Relaxed structures from a DFT study of one H2 molecule in amorphous Hf2Si2O5N2

They can include metastable forms, forms that only their symmetry keeps from distorting, and reference structures, such as a clean host or a free molecule. Many lattices were held, and may come from another functional. Learned potentials proposed many of the starting structures, and made any amorphous part.

A cell of the film with one added H2 (2 H, 20 Hf, 20 N, 50 O and 20 Si atoms), relaxed in r2SCAN+rVV10:
112
Lattice="10.8604 -0.0117 -0.0561 -0.0153 11.3344 -0.1012 -0.0542 -0.1021 10.9051" pbc="T T T"
Hf 2.619 6.988 -0.045
Hf 5.584 2.895 0.112
O 7.483 9.775 0.136
Si 5.955 10.59 0.126
O 3.457 3.316 0.241
N 9.371 4.745 0.188
O 7.522 6.925 0.507
Hf 9.403 10.966 0.463
O 1 5.903 0.66
Hf 10.488 3.161 0.859
Si 0.034 7.21 0.994
Hf 5.552 5.995 1.091
Si 8.578 5.78 1.214
O 9.945 1.256 1.48
O 7.116 2.592 1.53
O 1.215 8.268 1.454
O 1.375 2.457 1.741
N 5.707 10.418 1.791
O 4.375 1.331 1.895
O 3.591 6.507 1.871
N 5.083 4.139 2.031
N 9.682 6.828 2.063
O 9.133 9.846 2.111
O 7.479 5.11 2.248
Hf 3.256 2.981 2.265
Hf 7.203 9.174 2.252
Si 6.608 3.692 2.586
O 3.179 10.237 2.585
Si 4.453 11.232 2.568
O 10.221 3.663 2.803
O 6.18 7.429 2.821
O 0.583 10.727 3.135
Hf 1.738 9.054 3.244
Hf 0.602 1.364 3.338
O 2.655 4.511 3.412
Si 3.127 6.027 3.394
Si 9.797 7.183 3.734
O 2.617 1.535 3.873
O 1.957 7.041 3.885
O 7.305 10.288 3.91
O 8.28 7.896 4.026
Hf 9.499 10.211 4.139
O 6.56 3.455 4.191
O 4.777 0.251 4.307
Si 10.292 4.192 4.337
Si 6.812 7.188 4.328
N 10.753 8.48 4.288
N 9.899 0.898 4.517
O 4.341 6.341 4.468
N 10.265 5.843 4.64
O 0.743 3.272 4.919
O 7.242 5.778 4.9
O 3.438 8.828 5.07
N 9.004 3.526 5.244
Si 3.527 1.074 5.263
Si 7.442 4.235 5.342
O 5.946 8.066 5.412
Si 8.978 1.834 5.518
O 7.42 1.394 5.556
Si 4.374 7.533 5.601
Hf 6.45 11.075 5.702
O 2.489 11.216 5.718
O 3.279 2.703 5.895
Hf 0.826 6.948 5.879
O 8.54 10.191 5.985
Si 1.842 3.573 6.135
N 2.03 5.258 6.288
Si 2.77 9.712 6.389
O 4.826 1.058 6.485
H 8.564 7.066 6.703
H 8.279 7.755 6.685
N 1.442 8.729 6.784
N 6.931 4.056 6.928
O 9.586 1.498 7.102
N 3.989 7.012 7.152
Hf 5.249 2.887 7.372
N 4.055 9.873 7.466
N 1.256 2.915 7.607
Si 3.045 5.693 7.604
O -0.017 6.718 7.79
Hf 8.932 10.781 7.78
N 6.903 0.053 7.896
O 3.972 4.341 7.889
Si 10.598 2.444 8.053
O 0.228 10.673 8.119
O 9.575 3.72 8.348
Si 7.872 4.071 8.371
O 6.502 8.08 8.595
Hf 0.451 8.554 8.627
O 9.178 9.013 8.617
O 8.229 5.634 8.82
Hf 4.586 8.284 8.816
Hf 4.301 0.037 8.94
O 4.34 2.189 9.014
N 7.005 2.757 9.103
N 2.23 5.583 9.174
Si 7.145 1.06 9.263
O 10.804 1.526 9.417
Hf 2.569 3.456 9.356
Si 0.833 0.154 9.504
O 2.386 0.486 9.486
Hf 10.678 5.391 9.516
Hf 8.078 7.507 9.521
O 2.226 8.359 9.596
O 8.6 0.455 9.807
N 4.671 9.856 10.108
O 0.762 3.67 10.258
N 10.223 7.364 10.283
N 5.998 0.717 10.455
O 5.872 4.686 10.508
O 4.528 6.984 10.504
O 0.259 10.529 10.611

A cell of the film with one added H2 (2 H, 20 Hf, 20 N, 50 O and 20 Si atoms), relaxed in r2SCAN+rVV10:
112
Lattice="10.8604 -0.0117 -0.0561 -0.0153 11.3344 -0.1012 -0.0542 -0.1021 10.9051" pbc="T T T"
Hf 2.61 6.991 -0.045
Hf 5.586 2.914 0.09
O 7.475 9.752 0.126
Si 5.945 10.567 0.124
O 3.47 3.308 0.241
N 9.361 4.763 0.183
O 7.515 6.943 0.522
Hf 9.372 11.015 0.528
O 0.985 5.905 0.659
Hf 10.532 3.22 0.882
Si 0.026 7.222 0.988
Hf 5.551 6.015 1.082
Si 8.581 5.798 1.219
O 1.219 8.267 1.446
O 10.077 1.299 1.478
O 7.151 2.667 1.51
H 7.717 1.074 1.714
O 1.411 2.536 1.782
N 5.665 10.337 1.781
O 4.423 1.326 1.919
O 3.594 6.51 1.873
H 7.769 0.349 1.979
N 5.098 4.155 2.016
N 9.683 6.843 2.068
O 9.162 9.787 2.103
Hf 7.207 9.139 2.238
Hf 3.295 2.98 2.286
O 7.492 5.144 2.27
Si 6.619 3.741 2.59
O 3.152 10.255 2.582
Si 4.456 11.207 2.568
O 10.204 3.71 2.811
O 6.197 7.416 2.848
O 0.582 10.728 3.136
Hf 1.735 9.051 3.241
Hf 0.614 1.367 3.327
O 2.704 4.508 3.439
Si 3.144 6.031 3.4
Si 9.803 7.188 3.742
O 2.64 1.535 3.872
O 1.963 7.036 3.885
O 7.315 10.286 3.878
O 8.293 7.903 4.062
Hf 9.507 10.21 4.128
O 6.572 3.49 4.19
O 4.783 0.217 4.309
N 10.763 8.483 4.292
Si 10.294 4.202 4.352
Si 6.824 7.2 4.362
N 9.896 0.911 4.491
O 4.357 6.359 4.471
N 10.268 5.852 4.651
O 0.75 3.275 4.913
O 7.26 5.804 4.968
O 3.433 8.835 5.067
Si 3.534 1.064 5.261
N 9.01 3.529 5.259
Si 7.452 4.246 5.362
O 5.948 8.091 5.427
O 7.418 1.398 5.533
Si 8.98 1.832 5.513
Si 4.376 7.549 5.603
Hf 6.461 11.071 5.687
O 2.482 11.22 5.719
O 3.284 2.697 5.905
Hf 0.835 6.945 5.878
O 8.536 10.226 5.963
Si 1.844 3.569 6.136
N 2.035 5.253 6.286
Si 2.759 9.716 6.388
O 4.833 1.052 6.472
N 1.435 8.732 6.783
N 6.925 4.035 6.937
O 9.584 1.488 7.094
N 3.981 7.015 7.146
Hf 5.237 2.878 7.365
N 4.04 9.876 7.469
N 1.252 2.914 7.607
Si 3.045 5.692 7.602
O -0.024 6.708 7.776
Hf 8.917 10.756 7.781
N 6.897 0.052 7.894
O 3.973 4.342 7.893
Si 10.591 2.436 8.049
O 0.201 10.659 8.135
O 9.568 3.713 8.349
Si 7.867 4.066 8.379
O 9.153 8.934 8.501
O 6.489 8.056 8.574
Hf 0.437 8.547 8.616
O 8.229 5.641 8.803
Hf 4.576 8.281 8.808
Hf 4.276 0.031 8.948
O 4.331 2.181 9.01
N 7.002 2.75 9.121
N 2.23 5.587 9.172
Si 7.138 1.047 9.27
O 10.797 1.527 9.412
Hf 2.567 3.461 9.357
Si 0.802 0.143 9.523
O 2.361 0.46 9.504
Hf 10.662 5.398 9.501
Hf 8.064 7.511 9.517
O 2.214 8.357 9.595
O 8.593 0.433 9.813
N 4.665 9.85 10.097
O 0.764 3.682 10.247
N 10.214 7.372 10.275
N 5.996 0.711 10.474
O 5.874 4.707 10.495
O 4.519 6.993 10.504
O 0.203 10.526 10.62

A cell of the film with one added H2 (2 H, 20 Hf, 20 N, 50 O and 20 Si atoms), relaxed in r2SCAN+rVV10:
112
Lattice="10.8604 -0.0117 -0.0561 -0.0153 11.3344 -0.1012 -0.0542 -0.1021 10.9051" pbc="T T T"
Hf 2.614 6.996 -0.049
Hf 5.594 2.895 0.098
O 7.491 9.778 0.127
Si 5.958 10.583 0.119
O 3.466 3.324 0.243
N 9.369 4.769 0.187
O 7.513 6.942 0.505
Hf 9.389 11.002 0.483
O 0.993 5.919 0.668
Hf 10.484 3.188 0.876
Si 0.03 7.231 0.988
Hf 5.557 5.993 1.088
Si 8.581 5.808 1.209
O 1.218 8.283 1.445
O 9.955 1.282 1.503
O 7.158 2.607 1.483
O 1.376 2.502 1.765
N 5.713 10.411 1.784
O 4.389 1.329 1.89
O 3.593 6.497 1.858
N 5.115 4.127 2.034
N 9.674 6.865 2.06
O 9.137 9.857 2.112
O 7.489 5.133 2.239
Hf 7.211 9.17 2.249
Hf 3.276 2.983 2.265
Si 6.658 3.693 2.557
O 3.181 10.236 2.567
Si 4.458 11.226 2.562
O 10.195 3.697 2.809
O 6.205 7.431 2.835
O 0.593 10.738 3.128
Hf 1.74 9.061 3.238
Hf 0.615 1.373 3.341
O 2.72 4.508 3.445
Si 3.135 6.04 3.386
Si 9.802 7.198 3.737
O 2.639 1.536 3.863
O 1.95 7.038 3.87
O 7.312 10.294 3.896
O 8.292 7.9 4.072
Hf 9.51 10.224 4.136
O 6.684 3.442 4.151
O 4.774 0.229 4.303
Si 10.3 4.203 4.345
N 10.762 8.493 4.286
O 4.348 6.409 4.437
Si 6.82 7.2 4.352
N 9.926 0.908 4.533
N 10.268 5.855 4.635
O 0.754 3.277 4.901
O 7.229 5.787 4.946
O 3.425 8.844 5.066
Si 3.519 1.063 5.265
N 9.051 3.534 5.294
H 4.655 4.056 5.357
Si 7.486 4.236 5.35
O 5.948 8.089 5.426
Si 9.002 1.836 5.54
O 7.443 1.399 5.552
Si 4.372 7.565 5.599
H 4.98 4.612 5.742
Hf 6.46 11.09 5.684
O 2.477 11.213 5.716
O 3.196 2.641 5.947
Hf 0.83 6.942 5.874
O 8.544 10.217 5.965
Si 1.805 3.559 6.158
N 2.03 5.243 6.29
Si 2.756 9.716 6.391
O 4.846 1.087 6.451
N 1.432 8.728 6.78
N 6.966 4.029 6.932
O 9.582 1.481 7.129
N 3.98 7.006 7.138
Hf 5.238 2.915 7.362
N 4.041 9.877 7.468
N 1.218 2.931 7.635
Si 3.028 5.696 7.612
O -0.03 6.706 7.768
Hf 8.913 10.751 7.777
N 6.894 0.041 7.889
O 3.956 4.353 7.941
Si 10.578 2.43 8.09
O 0.205 10.658 8.154
O 9.562 3.702 8.393
Si 7.873 4.062 8.383
O 9.16 8.939 8.513
O 6.495 8.06 8.569
Hf 0.44 8.538 8.612
O 8.226 5.639 8.802
Hf 4.583 8.28 8.81
Hf 4.288 0.033 8.949
O 4.321 2.179 8.998
N 6.987 2.754 9.111
N 2.202 5.593 9.177
Si 7.135 1.052 9.252
Hf 2.559 3.456 9.366
Si 0.82 0.14 9.535
O 2.374 0.463 9.51
O 10.806 1.521 9.453
Hf 10.676 5.394 9.514
Hf 8.068 7.502 9.509
O 2.219 8.364 9.589
O 8.593 0.447 9.797
N 4.676 9.845 10.105
O 0.759 3.68 10.277
N 10.219 7.375 10.273
N 5.991 0.711 10.448
O 5.876 4.692 10.503
O 4.523 6.979 10.494
O 0.235 10.527 10.645

A cell of the film with one added H2 (2 H, 20 Hf, 20 N, 50 O and 20 Si atoms), relaxed in r2SCAN+rVV10:
112
Lattice="10.8604 -0.0117 -0.0561 -0.0153 11.3344 -0.1012 -0.0542 -0.1021 10.9051" pbc="T T T"
Hf 2.614 6.975 -0.053
Hf 5.584 2.89 0.122
O 7.5 9.776 0.14
Si 5.967 10.584 0.128
O 3.456 3.329 0.241
N 9.36 4.761 0.176
O 7.51 6.924 0.499
Hf 9.393 11.011 0.508
O 0.989 5.899 0.661
Hf 10.493 3.2 0.865
Si 0.026 7.212 0.98
Hf 5.555 5.997 1.09
Si 8.568 5.789 1.21
O 1.211 8.269 1.439
O 9.93 1.315 1.492
O 7.112 2.596 1.547
O 1.376 2.476 1.738
N 5.711 10.419 1.79
O 4.378 1.339 1.884
O 3.597 6.514 1.867
N 5.082 4.145 2.037
N 9.668 6.847 2.051
O 9.143 9.869 2.138
Hf 3.258 2.987 2.268
O 7.48 5.118 2.253
Hf 7.214 9.187 2.268
Si 6.608 3.704 2.596
O 3.182 10.248 2.577
Si 4.458 11.241 2.561
O 10.219 3.693 2.807
O 6.21 7.434 2.84
Hf 1.735 9.065 3.22
O 0.594 10.758 3.165
Hf 0.585 1.399 3.33
O 2.655 4.521 3.409
Si 3.143 6.032 3.39
Si 9.804 7.191 3.725
O 2.612 1.543 3.871
O 1.981 7.055 3.882
O 7.293 10.305 3.91
O 8.304 7.922 4.064
O 6.563 3.494 4.205
Hf 9.513 10.232 4.173
O 4.78 0.269 4.299
Si 10.288 4.2 4.347
N 10.773 8.475 4.262
N 9.817 0.958 4.435
Si 6.837 7.21 4.352
O 4.358 6.339 4.465
N 10.277 5.853 4.63
O 0.739 3.265 4.914
O 7.282 5.812 4.944
O 3.465 8.83 5.066
Si 3.532 1.079 5.256
N 9.004 3.548 5.269
Si 7.445 4.262 5.363
O 5.956 8.07 5.433
Si 8.949 1.853 5.512
O 7.388 1.43 5.598
Si 4.387 7.529 5.599
H 0.055 10.928 5.739
Hf 6.449 11.081 5.706
O 2.51 11.212 5.719
Hf 0.847 6.942 5.848
O 3.286 2.705 5.887
H 0.209 10.193 5.887
O 8.469 10.223 5.982
Si 1.845 3.564 6.129
N 2.038 5.247 6.274
Si 2.799 9.705 6.382
O 4.819 1.053 6.493
N 1.449 8.738 6.765
N 6.919 4.067 6.941
O 9.608 1.466 7.075
N 3.98 7.008 7.146
Hf 5.253 2.878 7.376
N 4.068 9.866 7.471
N 1.259 2.902 7.598
Si 3.043 5.684 7.596
O -0.014 6.698 7.752
Hf 8.912 10.747 7.788
N 6.892 0.04 7.916
O 3.97 4.334 7.894
Si 10.602 2.42 8.043
O 0.205 10.622 8.22
O 9.574 3.694 8.339
Si 7.877 4.065 8.37
O 9.162 8.921 8.491
O 6.5 8.041 8.57
Hf 0.454 8.518 8.604
O 8.261 5.634 8.795
Hf 4.589 8.273 8.814
Hf 4.311 0.029 8.945
O 4.342 2.182 9.021
N 7.012 2.751 9.106
N 2.22 5.578 9.163
Si 7.151 1.054 9.272
Hf 2.567 3.451 9.354
O 2.391 0.464 9.502
O -0.043 1.531 9.468
Hf 10.665 5.385 9.491
Hf 8.074 7.497 9.51
Si 0.836 0.144 9.565
O 2.225 8.351 9.591
O 8.611 0.438 9.801
N 4.693 9.843 10.104
O 0.755 3.676 10.244
N 10.227 7.368 10.263
N 6.009 0.716 10.469
O 5.881 4.68 10.515
O 4.522 6.968 10.494
O 0.264 10.584 10.716

A cell of the film with one added H2 (2 H, 20 Hf, 20 N, 50 O and 20 Si atoms), relaxed in r2SCAN+rVV10:
112
Lattice="10.8604 -0.0117 -0.0561 -0.0153 11.3344 -0.1012 -0.0542 -0.1021 10.9051" pbc="T T T"
Hf 5.591 2.877 0.067
N 9.361 4.748 0.144
O 7.504 9.763 0.07
Si 5.964 10.574 0.068
O 3.449 3.253 0.204
Hf 9.43 10.928 0.38
O 7.519 6.924 0.478
O 0.991 5.888 0.621
H 2.146 0.59 0.828
Hf 10.48 3.171 0.842
H 2.139 11.206 0.918
Si 0.035 7.203 0.957
Hf 5.558 5.976 1.055
Si 8.58 5.779 1.182
O 10.034 1.21 1.392
O 1.225 8.252 1.422
O 7.144 2.585 1.486
N 5.72 10.386 1.73
O 1.359 2.575 1.784
O 3.598 6.469 1.841
O 4.406 1.308 1.897
N 5.097 4.111 1.976
N 9.683 6.828 2.032
O 9.155 9.834 2.048
Hf 3.282 2.962 2.247
O 7.475 5.11 2.21
Hf 7.223 9.147 2.189
Si 6.624 3.68 2.541
Si 4.483 11.193 2.542
O 3.227 10.171 2.585
O 10.135 3.676 2.765
O 6.206 7.419 2.798
O 0.608 10.695 3.104
Hf 1.759 9.013 3.231
Hf 0.608 1.333 3.288
O 2.726 4.475 3.431
Si 3.154 6.001 3.374
Si 9.809 7.167 3.708
O 2.621 1.491 3.834
O 1.962 6.997 3.849
O 7.309 10.269 3.837
O 8.304 7.897 4.019
O 6.567 3.47 4.15
Hf 9.507 10.189 4.083
O 4.791 0.212 4.282
Si 10.275 4.176 4.302
Si 6.832 7.194 4.31
N 10.769 8.462 4.264
O 4.373 6.334 4.434
N 9.894 0.886 4.454
N 10.267 5.825 4.608
O 0.742 3.26 4.853
O 7.271 5.792 4.905
O 3.433 8.787 5.022
Si 3.523 1.04 5.228
N 9.001 3.508 5.222
Si 7.445 4.235 5.313
O 5.958 8.073 5.387
O 7.404 1.368 5.495
Si 8.963 1.811 5.466
Si 4.392 7.517 5.574
Hf 6.443 11.039 5.644
O 2.493 11.177 5.684
O 3.274 2.674 5.851
Hf 0.828 6.921 5.854
O 8.514 10.188 5.911
Si 1.839 3.555 6.078
N 2.035 5.237 6.247
Si 2.789 9.674 6.349
O 4.816 1.029 6.453
N 1.477 8.682 6.768
N 6.919 4.033 6.89
O 9.564 1.473 7.046
N 4.008 6.972 7.117
Hf 5.241 2.863 7.33
N 4.114 9.821 7.382
N 1.244 2.905 7.55
Si 3.047 5.666 7.566
Hf 8.9 10.728 7.717
O -0.03 6.695 7.753
N 6.875 0.036 7.856
O 3.962 4.309 7.853
Si 10.588 2.417 7.988
O 0.176 10.634 7.955
O 9.569 3.688 8.313
Si 7.87 4.052 8.326
O 6.504 8.031 8.538
O 9.153 8.929 8.482
Hf 0.441 8.536 8.589
Hf 4.349 0.004 8.838
O 8.239 5.62 8.758
Hf 4.592 8.25 8.773
O 4.333 2.159 8.971
N 7.005 2.742 9.067
N 2.231 5.554 9.139
Si 7.152 1.046 9.218
Si 0.825 0.092 9.333
O 2.384 0.376 9.268
Hf 2.557 3.428 9.316
O -0.028 1.488 9.383
Hf 10.668 5.372 9.477
Hf 8.076 7.48 9.478
O 2.23 8.326 9.558
O 8.611 0.432 9.743
N 4.689 9.841 10.039
O 0.746 3.639 10.22
N 10.218 7.359 10.247
N 6.013 0.705 10.416
O 0.213 10.408 10.397
O 5.865 4.674 10.462
O 4.531 6.972 10.477
Hf 2.567 6.861 10.823

A cell of the film with one added H2 (2 H, 20 Hf, 20 N, 50 O and 20 Si atoms), relaxed in r2SCAN+rVV10:
112
Lattice="11.4538 0.45 -0.1206 0.4542 11.0337 -0.2322 -0.1188 -0.2239 11.1051" pbc="T T T"
O 1.945 6.811 -0.154
O 10.377 7.394 -0.233
O 4.338 9.919 -0.207
N 7.448 10.05 -0.135
Hf 5.355 0.272 -0.048
Si 10.393 0.795 -0.007
N 7.729 6.607 -0.02
N 4.575 7.015 0.173
Si 7.656 4.918 0.458
Hf 3.092 8.386 0.652
O 9.493 1.877 0.823
Hf 10.852 3.922 0.813
Si 6.157 6.851 0.794
Hf 2.288 0.942 0.853
O 0.679 8.611 1
O 0.246 0.212 1.089
O 4.205 1.368 1.286
O 2.975 4.316 1.324
O 8.842 4.323 1.405
N 6.291 5.241 1.443
O 11.583 5.563 1.397
Si 7.328 9.494 1.464
Hf 11.248 7.448 1.832
O 6.537 8.111 1.76
N 2.775 10.258 1.841
O 6.236 10.656 1.87
O 6.667 2.595 2.124
O 8.751 9.524 2.179
O 1.785 2.236 2.57
Hf 0.759 9.985 2.582
Hf 8.619 2.326 2.654
Si 2.812 3.573 2.729
O 1.651 7.053 2.748
O 10.549 3.523 2.946
O 4.133 8.426 2.994
Hf 5.5 1.242 3.196
Hf 6.045 4.324 3.218
O 4.307 3.099 3.257
O 10.958 9.097 3.27
Si 3.572 9.976 3.288
N 10.464 0.868 3.581
O 7.625 0.848 3.7
O 10.848 6.492 3.82
O 5.012 5.912 3.859
Hf 9.373 10.286 3.946
N 8.018 3.861 4.065
N 2.125 4.406 4.067
Hf 0.261 1.917 4.165
N 4.095 0.105 4.291
Si 4.504 7.387 4.275
Hf 9.77 4.881 4.397
N 2.158 9.989 4.383
Hf 1.403 6.327 4.523
O 8.171 8.978 4.8
O 5.677 8.138 5.047
O 5.959 2.652 5.136
N 3.083 7.403 5.207
O 1.966 2.204 5.59
N 10.647 3.363 5.558
Si 2.433 3.821 5.615
Si 2.295 8.825 5.704
Si 6.969 8.68 5.815
Hf 2.982 0.4 5.942
O 0.817 8.045 5.979
O 10.316 10.223 5.972
Hf 7.912 3.071 6.138
O 8.698 5.326 6.088
O 3.903 3.901 6.27
O 8.035 1.133 6.526
Si 5.078 2.844 6.51
O 1.628 5.005 6.456
O 6.528 10.057 6.512
O 9.994 7.538 6.672
Si 10.903 8.867 6.714
O 4.432 1.397 6.941
O 7.396 7.511 6.878
N 2.917 9.829 6.915
Si 8.716 6.606 7.129
Si 10.821 3.463 7.256
N 6.3 3.107 7.652
O 11.2 4.925 7.798
Hf 6.291 0.538 7.933
Hf 9.551 0.533 7.873
N 9.264 3.068 7.869
O 0.555 2.042 8.004
H 4.326 7.715 8.016
Si 1.162 5.234 8.08
O 11.096 9.539 8.187
O 0.798 6.753 8.414
N 8.784 5.872 8.658
H 4.521 7.596 8.739
N 8.463 10.959 8.677
O 5.381 10.525 8.826
Hf 3.429 9.95 8.93
Si 8.882 4.19 9.131
O 2.223 4.593 9.066
O 8.733 8.343 9.266
Si 6.038 3.24 9.406
N 10.719 1.062 9.56
Si 0.734 1.455 9.56
N 2.2 0.64 9.808
O 5.846 1.648 9.82
O 4.773 4.093 9.867
Si 8.603 9.825 9.911
Si 8.824 6.907 10.037
Hf 0.342 7.88 10.004
O 2.073 8.882 9.975
N 7.494 3.795 10.079
O 10.09 4.25 10.191
O 10.054 10.1 10.704
Hf 3.261 5.099 10.761
O 0.833 2.327 10.998

A cell of the film with one added H2 (2 H, 20 Hf, 20 N, 50 O and 20 Si atoms), relaxed in r2SCAN+rVV10:
112
Lattice="11.4538 0.45 -0.1206 0.4542 11.0337 -0.2322 -0.1188 -0.2239 11.1051" pbc="T T T"
O 10.381 7.392 -0.223
O 4.309 9.963 -0.19
O 1.929 6.807 -0.139
N 7.45 10.066 -0.124
Hf 5.355 0.284 -0.039
Si 10.393 0.798 -0.004
N 7.727 6.607 -0.017
N 4.564 7.021 0.157
Si 7.645 4.917 0.455
Hf 3.084 8.387 0.654
O 9.496 1.882 0.826
Hf 10.843 3.917 0.814
Si 6.144 6.854 0.776
Hf 2.291 0.934 0.854
O 0.693 8.619 1.003
O 0.247 0.214 1.091
O 4.199 1.383 1.29
O 2.977 4.319 1.329
O 8.827 4.325 1.408
N 6.278 5.244 1.436
O 11.586 5.552 1.4
Si 7.314 9.499 1.468
O 6.512 8.12 1.739
Hf 11.287 7.44 1.837
N 2.771 10.258 1.854
O 6.221 10.659 1.873
O 6.66 2.588 2.118
O 8.723 9.517 2.207
O 1.779 2.234 2.569
Hf 0.759 9.993 2.59
Hf 8.609 2.328 2.657
Si 2.81 3.567 2.729
O 1.683 7.052 2.75
O 10.53 3.537 2.946
O 4.138 8.427 2.999
Hf 5.495 1.242 3.209
Hf 6.036 4.318 3.211
H 8.157 6.445 3.154
O 4.306 3.094 3.26
O 10.952 9.098 3.259
Si 3.57 9.972 3.297
N 10.463 0.877 3.589
H 8.344 7.004 3.634
O 7.621 0.844 3.702
O 10.905 6.486 3.834
O 5.003 5.904 3.853
Hf 9.379 10.296 3.954
N 8 3.84 4.07
N 2.13 4.392 4.073
Hf 0.247 1.941 4.168
N 4.089 0.104 4.299
Si 4.517 7.385 4.275
Hf 9.734 4.917 4.38
N 2.159 9.976 4.394
Hf 1.434 6.317 4.53
O 8.204 8.973 4.832
O 5.724 8.119 5.01
O 5.95 2.625 5.139
N 3.108 7.404 5.221
O 1.951 2.199 5.598
N 10.626 3.392 5.55
Si 2.431 3.811 5.623
Si 2.307 8.816 5.717
Si 6.977 8.683 5.824
Hf 2.969 0.395 5.947
O 0.829 8.033 5.987
O 10.337 10.225 5.972
Hf 7.911 3.063 6.133
O 8.679 5.341 6.086
O 3.901 3.886 6.274
O 8.043 1.124 6.521
Si 5.073 2.826 6.513
O 1.633 5.002 6.462
O 6.515 10.063 6.498
O 9.993 7.54 6.676
Si 10.913 8.863 6.717
O 7.395 7.527 6.902
N 2.924 9.823 6.928
O 4.421 1.384 6.953
Si 8.712 6.612 7.138
Si 10.808 3.475 7.248
N 6.296 3.091 7.651
O 11.192 4.933 7.797
Hf 6.287 0.53 7.937
Hf 9.553 0.529 7.872
N 9.255 3.074 7.867
O 0.539 2.05 7.999
Si 1.157 5.233 8.083
O 11.097 9.537 8.191
O 0.796 6.752 8.421
N 8.783 5.875 8.664
N 8.463 10.952 8.675
O 5.386 10.51 8.836
Hf 3.419 9.976 8.941
Si 8.874 4.192 9.13
O 2.211 4.588 9.074
O 8.735 8.344 9.281
Si 6.03 3.237 9.403
N 10.715 1.064 9.562
Si 0.722 1.468 9.557
N 2.193 0.659 9.799
O 5.841 1.645 9.82
O 4.763 4.084 9.866
Si 8.603 9.829 9.918
Si 8.827 6.907 10.047
Hf 0.338 7.879 10.008
O 2.082 8.869 9.964
N 7.485 3.796 10.075
O 10.08 4.248 10.194
O 10.054 10.103 10.711
Hf 3.255 5.099 10.761
O 0.827 2.33 11

A cell of the film with one added H2 (2 H, 20 Hf, 20 N, 50 O and 20 Si atoms), relaxed in r2SCAN+rVV10:
112
Lattice="11.4538 0.45 -0.1206 0.4542 11.0337 -0.2322 -0.1188 -0.2239 11.1051" pbc="T T T"
O 10.385 7.371 -0.244
O 4.35 9.892 -0.219
N 7.458 10.028 -0.145
Si 10.402 0.77 -0.019
N 7.738 6.582 -0.03
N 4.584 6.989 0.162
Si 7.665 4.893 0.449
Hf 3.104 8.362 0.639
Hf 2.296 0.921 0.843
O 9.501 1.851 0.811
Hf 10.861 3.898 0.803
Si 6.165 6.826 0.783
O 0.688 8.588 0.99
O 0.256 0.189 1.077
O 4.215 1.344 1.276
O 2.983 4.293 1.315
O 8.851 4.298 1.395
N 6.3 5.216 1.434
O 11.589 5.54 1.387
Si 7.337 9.468 1.453
O 6.543 8.087 1.749
Hf 11.256 7.425 1.821
N 2.785 10.235 1.829
O 6.245 10.63 1.859
O 6.676 2.57 2.114
O 8.76 9.495 2.169
O 1.793 2.213 2.56
Hf 8.628 2.301 2.643
Hf 0.768 9.962 2.57
Si 2.821 3.55 2.72
O 1.658 7.028 2.739
O 10.558 3.498 2.935
O 4.139 8.4 2.982
Hf 5.509 1.217 3.185
O 4.315 3.075 3.248
Hf 6.054 4.299 3.209
O 10.968 9.074 3.26
Si 3.581 9.951 3.276
N 10.472 0.845 3.57
O 7.633 0.822 3.689
O 5.02 5.887 3.849
O 10.855 6.468 3.81
Hf 9.382 10.26 3.936
N 8.027 3.836 4.054
N 2.133 4.382 4.058
Hf 0.27 1.892 4.155
N 4.104 0.079 4.28
Si 4.512 7.362 4.264
Hf 9.779 4.856 4.387
N 2.167 9.965 4.372
Hf 1.41 6.303 4.513
O 8.18 8.954 4.792
O 5.686 8.115 5.032
O 5.968 2.631 5.126
N 3.091 7.379 5.196
N 10.655 3.337 5.548
O 1.975 2.18 5.58
Si 2.442 3.797 5.607
Si 2.303 8.801 5.693
Si 6.977 8.655 5.805
Hf 2.991 0.376 5.931
O 0.825 8.021 5.969
O 10.325 10.199 5.96
Hf 7.921 3.047 6.128
O 8.707 5.3 6.079
O 3.911 3.877 6.262
O 1.637 4.982 6.447
O 8.043 1.109 6.515
Si 5.088 2.821 6.501
O 6.536 10.03 6.505
O 10.001 7.515 6.662
Si 10.911 8.843 6.704
O 4.442 1.373 6.929
O 7.402 7.483 6.865
N 2.924 9.806 6.905
Si 8.724 6.581 7.119
Si 10.83 3.439 7.246
N 6.309 3.084 7.642
O 11.205 4.903 7.785
Hf 6.3 0.515 7.923
Hf 9.56 0.509 7.862
N 9.273 3.043 7.859
O 0.566 2.023 7.995
H 4.362 7.701 7.985
Si 1.169 5.21 8.07
O 11.103 9.516 8.176
O 0.805 6.729 8.405
N 8.791 5.847 8.648
H 4.588 7.591 8.699
N 8.472 10.935 8.667
O 5.39 10.504 8.816
Hf 3.438 9.927 8.919
Si 8.89 4.165 9.121
O 2.228 4.567 9.058
O 8.739 8.318 9.255
Si 6.046 3.216 9.396
N 10.729 1.039 9.548
Si 0.744 1.432 9.55
N 2.208 0.617 9.799
O 5.856 1.625 9.81
O 4.78 4.068 9.856
Si 8.612 9.801 9.899
Si 8.832 6.883 10.027
Hf 0.351 7.857 9.994
O 2.085 8.855 9.961
N 7.503 3.771 10.069
O 10.099 4.226 10.18
O 10.065 10.074 10.691
Hf 3.269 5.075 10.751
O 1.834 6.564 10.943
Hf 5.246 0.024 11.046
O 0.843 2.304 10.988
